Computed values

SnO(SeO3) (Ima2) by DFT (r2SCAN) -> averaged Sn self-IFC 399 N/m, averaged Se self-IFC 539 N/m, averaged O self-IFC 242 N/m